{"formula": "isolated slab with 6 metal-atom layers built from bulk P42/nmc ZrO2 in the (101) orientation", "case": "indexed on a 3.6 × 3.6 × 5.2 Å cell, 1×2 supercell, clean, 1 Si substituting for Zr per 91 Å² cell in the second cation layer", "xc": "PBEsol on r2SCAN+rVV10 geometries", "remark": "not checked against measurements", "solution energy with α-cristobalite consumed and monoclinic ZrO2 released [eV per Si]": 0.557, "Δ(E_vac,near − E_vac,far) on doping (faces near to and far from the dopants) [eV]": 0.07}